1. δ-zinc chloride(100) surface, 9.6 Å thin film: DFT (PBEsol) surface energy γ 0.30 J m-2